With r2SCAN, we obtain for the orthorhombic S3 Sn1 Sr1(001) surface in Pnma, orthorhombic (terminated by S over Sn, from the bulk band edges) an E_vac − E_CBM of 5.90 eV. Calculations on the monoclinic Ba3 O9 Ti4(001) surface in C2, monoclinic (terminated by Ti over 3 O, from the bulk band edges) with r2SCAN+U yield an E_vac − E_CBM of 2.30 eV. Calculations on the ilmenite MgSnO3(01-12) surface (terminated by 2 O over MgSn, from the bulk band edges) with r2SCAN yield an E_vac − E_CBM of 3.41 eV. Calculations on the orthorhombic Bi1 Ca2 O6 V1(130) surface in Cmc21, orthorhombic (terminated by CaO over O, from the bulk band edges) with r2SCAN yield an E_vac − E_CBM of 2.19 eV. Calculations on the (010) surface plane of high-pressure clinoenstatite (MgSiO3) (terminated by MgO2 over MgSi2O2, from the bulk band edges) with HSE06 yield an E_vac − E_CBM of 1.57 eV. With r2SCAN, we obtain for the orthorhombic Bi1 Ca1 O5 V1(010) surface in Pbca, orthorhombic (terminated by Bi over O, from the bulk band edges) an E_vac − E_CBM of 2.25 eV. Calculations on the (111) surface of LiSCN in Pnma (ending in half a plane of N over C, from the bulk band edges) with r2SCAN yield an E_vac − E_CBM of 2.23 eV. Calculations on the rhombohedral Cu3 Se1 Te3 V1(0001) surface in R3m, rhombohedral (terminated by V over 3 Te, from the bulk band edges) with r2SCAN yield an E_vac − E_CBM of 3.61 eV. Calculations on the monoclinic Ca2 O8 W3(22-3) surface in Cm, monoclinic (terminated by WO2 (out of Ca2 O8 W3) over Ca2W2O6 (out of Ca2 O8 W3) and Ca2 O8 W3, from the bulk band edges) with HSE06 yield an E_vac − E_CBM of 2.68 eV. Calculations on the orthorhombic La1 O3 Pt1(110) surface in Pbcm, orthorhombic (terminated by 2 O over La, from the bulk band edges) with r2SCAN yield an E_vac − E_CBM of 3.97 eV. Calculations on the tetragonal As1 Ca2 O1 Sb1 Sr2(210) surface in I4mm, tetragonal (terminated by As1 Ca2 O1 Sb1 Sr2 over As1 Ca2 O1 Sb1 Sr2, from the bulk band edges) with HSE06 yield an E_vac − E_CBM of 2.03 eV. Calculations on the (001) surface of GdBi2O4I in P4/mmm (ending in half a plane of I over Bi, from the bulk band edges) with r2SCAN yield an E_vac − E_CBM of 5.10 eV. Calculations on the (11-20) surface of Rb2Nb6VCl18 in R-3 (ending in half a plane of Cl over 2 Cl, Cl, Nb, half a plane of Cl and NbCl, from the bulk band edges) with HSE06 yield an E_vac − E_CBM of 4.02 eV. With HSE06, we obtain for the trigonal Cd2 S1 Se1(10-10) surface in P3m1, trigonal (terminated by CdS over CdSe, from the bulk band edges) an E_vac − E_CBM of 4.58 eV. Calculations on the alpha-NaFeO2-type KBiSe2(0001) surface (terminated by half a plane of K over Se, from the bulk band edges) with r2SCAN+rVV10 yield an E_vac − E_CBM of 0.75 eV. Calculations on the (001) surface of Ba2HgS3 in Pnma (ending in Ba over S, from the bulk band edges) with HSE06 yield an E_vac − E_CBM of 2.39 eV.